Simulation summary

[HISS] m-HfO2, Ta at an interstitial site (Ta_i), total magnetic moment 0 μB for q = +1 and 1 μB for q = 0 (remark: a lower electronic state was found; such values missed their lab check): vertical photoionization energy (electron release from charge 0) = 2.15 eV